{"formula": "tetragonal HfCoAl5", "sg": "No. 123", "xc": "mBEEF", "average DOS within approximately ±0.4 eV of the Fermi level [states/eV per atom]": 0.321}
{"formula": "orthorhombic ordered CdS0.4Te0.6", "sg": "No. 44", "case": "(100) face, 6.6 Å thick", "xc": "DFT-r2SCAN", "E_vac − E_CBM [eV]": 3.75}
{"formula": "tetragonal Ir2PdZn4", "sg": "No. 139", "xc": "HISS", "average DOS within approximately ±0.4 eV of the Fermi level [states/eV per atom]": 0.142}
{"formula": "monoclinic Au7Al5", "sg": "No. 12", "case": "aluminum-site thallium (12-fold site), site fraction 1/15", "xc": "DFT-r2SCAN", "lattice parameter a [Å]": 13.21, "unit-cell parameter b [Å]": 3.395, "length of lattice vector c [Å]": 10.95, "average of the 12 shortest interatomic distances from the doping site [Å]": 3.064, "per-atom volume change ΔV/V0 [%]": 3.483}
{"formula": "tetragonal Mg2VRh5B2", "sg": "No. 127", "xc": "DFT-HSE06", "average DOS within approximately ±0.4 eV of the Fermi level [states/eV per atom]": 0.248, "spin polarisation near the Fermi level [%]": 11.02, "largest local spin magnetic moment μ_spin [Bohr magnetons]": 1.325}
{"formula": "monoclinic NbVSb4", "sg": "No. 8", "xc": "AM05", "average DOS within approximately ±0.4 eV of the Fermi level [states/eV per atom]": 0.382}
{"formula": "Ba2EuReO6", "sg": "Fm-3m", "case": "(110) surface, 6.0 Å film", "xc": "DFT-r2SCAN", "remark": "not the ground state", "largest local spin magnetic moment μ_spin [Bohr magnetons]": 6.405}
{"formula": "L12 NbRu3", "sg": "Pm-3m", "case": "(311) surface, 3.5 Å film", "xc": "PET-MAD-S 1.6 (machine-learned potential)", "γ_surf [J/m²]": 3.02}
{"formula": "IrCoCuAl", "case": "slab model of the (110) surface, thickness ≈ 8 Å", "xc": "DFT-PBEsol", "average DOS within approximately ±0.2 eV of the Fermi level [states/eV per atom]": 1.092, "spin polarisation near the Fermi level [%]": -58.84, "largest local spin magnetic moment μ_spin [Bohr magnetons]": 1.477}
{"formula": "4H(a)-TaSe2", "case": "tantalum-site titanium (site 2 of 3), site fraction 1/16", "xc": "HSE06+D3(BJ)", "remark": "doubtful: the cells may differ in a second way, such as a distortion that only some of them made, so their differences needn't come from the stated change", "average DOS within approximately ±0.4 eV of the Fermi level [states/eV per atom]": 0.416}
{"formula": "WRhNi6", "sg": "I4/mmm", "case": "(100) surface, 7.3 Å film", "xc": "DFT-HSE06", "computed electronic band gap [eV]": 0.00}
{"formula": "monoclinic NbCl3I", "sg": "No. 12", "case": "chlorine-site tellurium (2-fold site), site fraction 1/18", "xc": "DFT (LDA)", "remark": "doubtful: it includes the strain energy of another functional's geometry", "substitution energy [eV]": 2.52}
{"formula": "rhombohedral BeZn4S3Te2", "sg": "No. 160", "case": "zinc-site silver (site 3 of 4), x_Ag = 6.25%", "xc": "DFT-r2SCAN", "remark": "doubtful: the moment doesn't fit the electron count, so bands are partly filled on this k-mesh", "total magnetic moment per cell [Bohr magnetons]": 0.556, "largest local spin magnetic moment μ_spin [Bohr magnetons]": 0.087}
{"formula": "tetragonal MnFe2Al", "sg": "No. 139", "case": "aluminum-site gallium, site fraction 1/8", "xc": "optPBE-vdW", "total magnetic moment per cell [Bohr magnetons]": 0.001, "largest local spin magnetic moment μ_spin [Bohr magnetons]": 2.138}
{"formula": "monoclinic Ga3BNAs3", "sg": "No. 8", "case": "(010) face, 9.1 Å thick", "xc": "r²SCAN+rVV10", "E_vac − E_CBM [eV]": 4.31}
{"formula": "monoclinic YGaI4", "sg": "No. 12", "case": "neutral iodine vacancy defect (next to 2 Ga and 1 Y), 36-atom supercell", "xc": "r²SCAN+rVV10", "mean outward NN displacement Δr around the defect [Å]": -0.002, "maximum change in position of a host atom [Å]": 0.419}
{"formula": "triclinic Mg2CdZn2Se5", "sg": "No. 1", "case": "neutral zinc antisite on the selenium site (next to 1 Cd and 3 Mg), 30-atom supercell", "xc": "DD-r²SCANH", "remark": "doubtful: the moment doesn't fit the electron count, so bands are partly filled on this k-mesh", "computed maximum bandgap in the neighbourhood of the Fermi energy [eV]": 0.799, "computed energy separation between the highest filled and lowest empty states [eV]": 0.000, "total magnetic moment per cell [Bohr magnetons]": 1.5, "largest local spin magnetic moment μ_spin [Bohr magnetons]": 0.220}
{"formula": "triclinic Ni8SnAs2", "sg": "No. 2", "case": "(100) face, 8.2 Å thick", "xc": "MS-PBEl", "average DOS within approximately ±0.2 eV of the Fermi level [states/eV per atom]": 0.813}
{"formula": "trigonal Hf2Zr2SSe7", "sg": "No. 156", "case": "selenium-site tellurium (site 2 of 7), site fraction 1/28", "xc": "TM", "remark": "doubtful: it includes the strain energy of another functional's geometry", "substitution energy [eV]": 0.75}
{"formula": "cubic VCo3", "sg": "No. 221", "xc": "N12", "average DOS within approximately ±0.4 eV of the Fermi level [states/eV per atom]": 1.042}
{"formula": "rhombohedral ScNi2AsO6", "sg": "No. 146", "case": "neutral nickel vacancy defect (site 1 of 2), vs. pure elements, 40 atoms/cell", "xc": "DFT-PBEsol", "energy of formation [eV]": 1.49}
{"formula": "trigonal KNaCu2Te2", "sg": "No. 164", "case": "tellurium-site bismuth, site fraction 1/8", "xc": "DFT-PBEsol", "remark": "doubtful", "total magnetic moment per cell [Bohr magnetons]": 0.380, "largest local spin magnetic moment μ_spin [Bohr magnetons]": 0.058}
{"formula": "tetragonal Ba2Ir2SnSi", "sg": "No. 99", "case": "neutral barium vacancy defect (next to 4 Ir and 4 Sn), 24-atom supercell", "xc": "vdW-DF-C09", "average DOS within approximately ±0.4 eV of the Fermi level [states/eV per atom]": 0.528}
{"formula": "tetragonal Ti2Nb2MoNi", "sg": "No. 99", "xc": "HSEsol", "average DOS within approximately ±0.4 eV of the Fermi level [states/eV per atom]": 0.757, "formation energy referenced to the P4/mmm phases of Ti4MoNi and Nb4MoNi [meV/atom]": -29.76}
{"formula": "TaNb3B4", "sg": "Pm-3m", "xc": "DFT-HSE06", "cell volume per atom [Å³/atom]": 12.0}
{"formula": "monoclinic Sc5Fe", "sg": "No. 12", "case": "(100) face, 15.3 Å thick", "xc": "DFT-HSE06", "remark": "doubtful: it includes the strain energy of another functional's geometry", "γ_surf [J/m²]": 1.11}
{"formula": "monoclinic Sc5ZrN6", "sg": "No. 12", "case": "(010) face, 14.3 Å thick", "xc": "DFT-HSE06", "work function [eV]": 1.99}
{"formula": "Gd2S3-type Y2O3", "case": "(001) face, 12.8 Å thick", "xc": "DFT-r2SCAN", "E_vac − E_CBM [eV]": 1.30, "experimental value": "Y2O3 (Ia-3): electron affinity 1.84 eV"}
{"formula": "orthorhombic Cu2SiSeTe2", "sg": "No. 36", "case": "(010) face, 7.0 Å thick", "xc": "WC", "work function [eV]": 4.73}
{"formula": "rhombohedral Co3Al4", "sg": "No. 166", "xc": "DFT-PBEsol", "average DOS within approximately ±0.2 eV of the Fermi level [states/eV per atom]": 0.702}
{"formula": "CuC4N2H4Cl2", "case": "copper-site mercury in a sheet, site fraction 1/4", "xc": "r²SCAN+D3(BJ)-ATM", "valence band maximum below the vacuum level [eV]": 5.93}
{"formula": "monoclinic Sc6CN2", "sg": "No. 12", "case": "(100) face, 20.6 Å thick", "xc": "DFT-HSE06", "remark": "doubtful: it includes the strain energy of another functional's geometry", "γ_surf [J/m²]": 1.26}